DFT results

r2SCAN gives CaIr2SiGe (I4mm) (-1% equibiaxial strain in (100)) a lattice constant c of 10.07 Å, a density of 10.24 g/cm³, a mean distance to the nearest neighbour of 2.536 Å, a shortest distance from Si to its first shell of neighbours of 2.351 Å, a longest distance from Si to its first shell of neighbours of 2.513 Å and a strain normal to the (100) plane of 0.644 %.